Computed values

| compound | symmetry | case | functional | result |
|---|---|---|---|---|
| CuGeAsS | R3m, #160 | - | r²SCAN+D3(BJ)+SOC | N(E) within ~0.4 eV of E_F 0.084 states/eV per atom |
| PdPtSi2 | Pmn2_1, #31 | - | DFT-r2SCAN | V/N 15 Å3/atom |
| RbAg2Cl3 | Immm | (100) surface, 8.5 Å film | SCAN+rVV10 | ionisation energy 5.6 eV |
| GeSb2Te4 (GST124) | Pbam, #55 | nanosheet, 1-layer slab | DFT (LDA) | CBM depth below vacuum 4.1 eV |
| antifluorite lithium sulphide | - | neutral S vacancy, in the sulfur-rich limit, using a cell of 48 atoms | DFT-r2SCAN | ΔE_f 5.3 eV |
| Ba2LaAu | P4mm | (110) surface, 8.3 Å film | WC | vacuum work function 1.1 eV |
| Hf3Ni2Si4 | C2/m, #12 | - | DFT (LDA) | N(E) within ~0.4 eV of E_F 0.372 states/eV per atom |
| Ba4PbAt4 | - | (001) film, about 11 Å thick (on the ordered crystal's own axes), with Br for the outermost At | DFT-PBEsol | CBM depth below vacuum 2.4 eV |